formula & case & theory & remark & stable charge with the Fermi level at the VBM of GaN [e] & stable charge with the Fermi level at the CBM of GaN [e] \\
\hline
C on Ga's site with added H near the interface of SiO2 on the polar faces of GaN & 3.7 Å deep in GaN, interface 1, Ga-face (0001) GaN/SiO$_{2}$ & r²SCAN & one site in one model; shallow levels aren't counted; the passivant doesn't stay bonded at the defect & 2 & 0.00 \\
Fe on Ga's site with added H near the interface of Al2O3 on GaN(0001) & 3.4 Å deep in GaN, interface 1, Ga-face (0001) GaN/Al$_{2}$O$_{3}$ & TASK & one site in one model; shallow levels aren't counted; the passivant doesn't stay bonded at the defect; its depth differs with its charge & 1 & 0.00 \\
F-decorated V_N near the interface between Si$_{3}$N$_{4}$ and the polar GaN surfaces & 1.5 Å from the Ga-face GaN (0001) interface (interface 1) into the amorphous Si$_{3}$N$_{4}$ & HISS & one site in one model; shallow levels aren't counted; the defect moves or rebonds away from this site & 2 & 0.00 \\